DFT results

| Formula | Symmetry | System | Theory | Remark | Largest atomic moment, m_max [Bohr magnetons] | Lowest signed atom-resolved magnetic moment (positive along the largest moment) [Bohr magnetons] | sum of local magnetic moments per 16-atom cell [Bohr magnetons] |
|---|---|---|---|---|---|---|---|
| WC | P-6m2 | free-standing 0.85 nm diameter [2-1-10] nanowire, 16 atoms per repeat, as W8C8 | r2SCAN meta-GGA | magnetic here, unlike the bulk, perhaps spuriously; functionals differ widely on its moments; its moments gain little, and may vanish with more k-points; another spin state competes | 0.21 | -0.08 | 0.31 |